{"formula": "tetragonal ErCrO₄", "sg": "I4₁/a", "xc": "r²SCAN+U shifted to the HSE06 gap", "remark": "4f levels left out", "calculated onset energy in excess of the band gap Eg [eV]": 0.46, "optical absorption edge at 10 μm⁻¹ (direct transitions only) [eV]": 2.67, "direct contribution to the absorption coefficient at 589 nm [per μm]": 0.00, "photovoltaic efficiency limit of a 0.5 μm film from direct optical transitions [%]": 5.8}
{"formula": "Ta2VO6", "sg": "P42/mnm", "xc": "r²SCAN+U shifted to the HSE06 gap", "calculated onset energy in excess of the band gap Eg [eV]": 0.19, "optical absorption edge at 10 μm⁻¹ (direct transitions only) [eV]": 2.07, "direct contribution to the absorption coefficient at 589 nm [per μm]": 10, "photovoltaic efficiency limit of a 0.5 μm film from direct optical transitions [%]": 25.9}